Calculated properties

## single cobalt adatom on Cu(111) whose surface layer is a quarter Pt
RPBE results
remark: the same calculation in r2SCAN+rVV10 missed its lab check on metal adatoms; the added element's arrangement is assumed
adsorption energy relative to the free atom (negative = bound): -2.459 eV